Computed values

Al₄RuCo₅WTi (space group Pmmm)
functional: DFT (PBEsol)
cell volume per atom: 12.3 Å³ per atom

AlCu₅Ni₆ (space group Immm), under uniaxial strain of -2% in the [010] direction
functional: DFT (PBEsol)
cell volume per atom: 10.9 Å³ per atom